Computed values

formula	space group	system	functional	remark	local magnetic moment of the Cr defect atom, positive when parallel to the cell's total moment [μB]
CoSi2	Fm-3m	interstitial Cr next to a vacancy of Co, in a hole beside the vacant site	DFT-PBEsol	it's magnetic in only some functionals	0.00